DFT results

PET-OMat-S (machine-learned potential) predicts that rhombohedral Ga₇As₆Sb (#160) (remark: without LO-TO splitting) has a top optical phonon of 258 cm⁻¹. MACE-MPA-0 (machine-learned potential) gives triclinic AuGa₃O₆ (#2) (remark: without LO-TO splitting) a top optical phonon of 676 cm⁻¹. MEAM (force field) predicts that CoFe6Ni7 (P4/mmm) (remark: without LO-TO splitting) has a top optical phonon of 288 cm⁻¹. SevenNet-l3i5 (machine-learned potential) gives LiHg2AlSe4 (I-4) (remark: without LO-TO splitting) a top optical phonon of 340 cm⁻¹. WC gives tetragonal Al₂CoCu (#123) (remark: without LO-TO splitting) a top optical phonon of 360 cm⁻¹. LDA gives cubic RhMnHfGe (#216) (remark: without LO-TO splitting) a top optical phonon of 246 cm⁻¹. HSE06+D3(BJ) gives triclinic C₆H₂B₂Cl₂O₄ (#2) (remark: without LO-TO splitting) a top optical phonon of 3268 cm⁻¹. rVV10 predicts that monoclinic CF₄ (#15) (at 2 GPa) (remark: without LO-TO splitting) has a top optical phonon of 1219 cm⁻¹. PBEsol gives hexagonal MoNbC₂ (#187) (remark: without LO-TO splitting) a top optical phonon of 714 cm⁻¹. MACE-MPA-0 (machine-learned potential) predicts that cubic ZnCoMn₂ (#216) (remark: not the ground state; without LO-TO splitting) has a top optical phonon of 234 cm⁻¹. MACE-MPA-0 (machine-learned potential) gives rhombohedral ordered Ge₀.₇₅Sn₀.₂₅Se₀.₂₅Te₀.₇₅ (#160) (remark: without LO-TO splitting) a top optical phonon of 179 cm⁻¹. Stillinger-Weber (force field) gives monoclinic ordered Hg₀.₆Zn₀.₄Se (#8) (remark: without LO-TO splitting) a top optical phonon of 313 cm⁻¹.